Calculated properties

- rock-salt CaSe (Fm-3m): PW91 hole mass (harmonic mean over directions) 0.406 m_e